Task: estimate the GW (G0W0 from PBE) result for Al<sub>4</sub>SbAs<sub>3</sub> (space group P-43m).
Answer: calculated band gap 1.3 eV